Computed values

At the rev-vdW-DF2 level, the reaction H2* → 2 H* on Al-terminated θ-CuAl2(001) precovered with 7.5 I per nm² (lateral cell area: 1.46 nm²) (remark: the surface itself rearranges; the layer rearranges into a higher form than its reference, and a lower one may exist; may include a further rebuilding of the surface) shows a H-H distance in the transition state (breaking bond) of 1.16 Å, a magnitude of the transition state's imaginary frequency (rigid slab) of 1088 cm-1, a net Bader charge on the adsorbate in the transition state of -0.60 e and a zero-point correction to the forward barrier of -0.02 eV.